Simulation summary

compound, case, functional, remark, ionization potential [eV]
InGa5Te5Se, "sheet, +2.25% biaxial strain in its plane", GGA-PBEsol, doubtful, 5.34
SnGeSb4Te8, sheet, rev-vdW-DF2, -, 4.78
PtTe2, free-standing 2D crystal, optB88-vdW, -, 4.81
SnGeRhVSe6, free-standing 2D crystal, GGA-PBE, doubtful, 4.41
CdNi2Br6, "free-standing 2D crystal, uniaxial strain εyy = -2%, y in-plane and ⊥ shortest lattice vector", LDA, -, 5.99
WMoSe4, sheet, SCAN, -, 5.38
GaSe, free-standing 2D crystal, HSE06@PBE, -, 6.32
In3GaSe3S, sheet, HSE06@PBE, -, 6.45
GeSnSe4, "free-standing 2D crystal, biaxially strained in plane by +1.6%", LDA, -, 6.04
Bi2Se3, free-standing 2D crystal, GGA-PBEsol, -, 5.96
NbSeSCl2, "free-standing 2D crystal, lattice fixed to that of NbSeSBr2", GGA-PBEsol, -, 5.22
WMoSeS2Te, "free-standing 2D crystal, uniaxial ε = +1.6% along the shortest lattice translation", HSE06@PBE, doubtful, 6.11
InS, free-standing 2D crystal, r²SCAN, -, 6.62
SnSe, "free-standing 2D crystal, biaxially strained in plane by +2%", GGA-PBE, "doubtful: the k-points may have missed a band edge, or a crossing of bands", 4.40
AgCl, free-standing 2D crystal, GGA-PBEsol, -, 6.79
ZrTiSeS3O2, "free-standing 2D crystal, biaxially strained in plane by +1%", GGA-PBEsol, doubtful, 5.32
InGaS2, "free-standing 2D crystal, biaxially strained in plane by -1%", optB86b-vdW, doubtful, 6.79
MoS2, "sheet, -2.4% biaxial strain in its plane", GGA-PBE, -, 5.81
MoSSe, free-standing 2D crystal, HSE06@PBE, -, 5.69
InSe, "free-standing 2D crystal, biaxially strained in plane by +2.4%", rSCAN, -, 6.17
As2S3, "sheet, +1% uniaxial strain in its plane, at right angles to a shortest lattice vector", SCAN, -, 6.01
Sn2SSe, free-standing 2D crystal, GGA-PBE, "doubtful: the k-points may have missed a band edge, or a crossing of bands", 4.63
Ge4S3Se, free-standing 2D crystal, rev-vdW-DF2, -, 4.79
GeTe, "free-standing 2D crystal, biaxially strained in plane by -3%", SCAN, -, 3.63
GaTe, free-standing 2D crystal, PBEsol+SOC, -, 5.16
CdI2, free-standing 2D crystal, r²SCAN, -, 6.63
Mo2SeS3, "free-standing 2D crystal, uniaxial ε = +1.6% along the shortest lattice translation", GGA-PBEsol, -, 5.80
TiSSe, "sheet, on the lattice of SnSSe", GGA-PBEsol, doubtful, 5.82
As2Te3, free-standing 2D crystal, PBEsol+D3(BJ), -, 4.75
InSbSeTe2, free-standing 2D crystal, GGA-PBE, doubtful, 5.14
ZrSSe, free-standing 2D crystal, optB88-vdW, doubtful, 6.16
MgCl2, free-standing 2D crystal, AM05, -, 8.24